Calculated properties

With RPBE, we obtain for BAs (F-43m) (relaxed [111] tensile loading at a fixed hydrostatic pressure of 4 GPa, with the pressurized crystal as the stress and strain reference) a true tensile stress (at 1% tensile strain) of 3.25 GPa, a true tensile stress (at 2.5% tensile strain) of 7.84 GPa, a true tensile stress (at 5% tensile strain) of 14.7 GPa, a true tensile stress (at 7.5% tensile strain) of 20.4 GPa, a true tensile stress (at 10% tensile strain) of 24.8 GPa and a true tensile stress (at 12.5% tensile strain) of 27.9 GPa.